Calculated properties

## α-Si3N4, Al substituting for Si, on the 6c site with 4 N neighbours at a mean 1.73 Å
r2SCAN with HSE06 band edges + a polaron self-interaction correction results
remark: such peaks were too low in GaN; this method missed its lab check on levels
emission peak if radiative (electron capture at charge 0): 4.26 eV

## bixbyite In2O3 (Ia-3), Pd on In's site, on the 8a site with 6 O neighbours at a mean 2.18 Å
r2SCAN with HSE06 band edges + a polaron self-interaction correction results
remark: such peaks were too low in GaN
emission peak if radiative (hole capture at charge 0): 1.12 eV

## monoclinic HfO2 (P21/c), vanadium (V, which isn't a vacancy) on Hf's site
r2SCAN with HSE06 band edges results
remark: such peaks were too low in GaN; this method missed its lab check on levels
emission peak if radiative (electron capture at charge 0): 1.97 eV